Al3SbAs2 (P3m1), (11-20) surface, 6.3 Å film | WC | E_vac − E_CBM 4.89 eV
GaO3Ti (R3c) | PBEsol | V/N 10.2 Å3/atom